Calculated properties

compound, space group, system, theory, remark, Fermi contact term for ⁶⁹Ga [MHz], dipolar hyperfine coupling T(⁶⁹Ga) (A∥ = A_iso + 2T) [MHz]
wurtzite GaN, "P6_3mc, No. 186", "O-Fe pair (O_N–Fe_Ga), charge +1, spin 5/2, about Cs symmetry, nucleus: Ga with 4 N at 1.94 to 1.96 Å, 3.18 Å from the atom with the most spin, mean of 2 alike", PBEsol on HSE06 geometries, the isotropic part lacks core polarization, 10.2, 1.48
beta-Ga2O3, C2/m, "K on Ga's site, charge +2, spin 2, on the Ga site with 4 O at a mean 1.84 Å, about C1 symmetry, nucleus: Ga with 6 O at 1.87 to 2.10 Å, 5.26 Å from the atom with the most spin", HSE06, "a lower, rearranged state exists; the ground state is unsure; the isotropic part lacks core polarization", -25.8, 0.28
zinc-blende GaAs, -, "Si-Si pair (Si_As–Si_As), charge -1, spin 1/2, about C2v symmetry, nucleus: Ga with 2 Si at 2.43 to 2.44 Å and 2 As at 2.46 Å, 2.43 Å from the atom with the most spin", PBEsol on HSE06 geometries, probably depends on the cell's size; the isotropic part lacks core polarization, -35.9, 22.0